[DFT-PBEsol] MoSSe, ultrathin sheet: lattice constant a = 3.204 Å, lattice constant b = 5.541 Å, mean distance to the nearest neighbour = 2.429 Å, height between the outermost atoms = 3.361 Å
[DFT-PBE] TaV2MoO6 [R3], under uniaxial strain of -1% in the [0001] direction: lattice constant a = 4.918 Å, lattice constant c = 15.19 Å, density = 7.434 g/cm³, mean distance to the nearest neighbour = 2.001 Å, shortest distance from Ta to its first shell of neighbours = 2.062 Å, longest distance from Ta to its first shell of neighbours = 2.143 Å
[DFT-PBEsol] Al2B3N5 [C2], -3% biaxial strain parallel to (001): lattice constant a = 8.334 Å, lattice constant b = 3.838 Å, lattice constant c = 6.015 Å, density = 3.598 g/cm³, mean distance to the nearest neighbour = 1.618 Å, shortest distance from Al to its first shell of neighbours = 1.817 Å
[DFT-r2SCAN] ZrTa2C3 [P2_1/m], under uniaxial strain of -1% in the [001] direction: lattice constant a = 5.580 Å, lattice constant b = 3.213 Å, lattice constant c = 7.771 Å, density = 11.66 g/cm³, mean distance to the nearest neighbour = 2.240 Å, shortest distance from Ta to its first shell of neighbours = 2.223 Å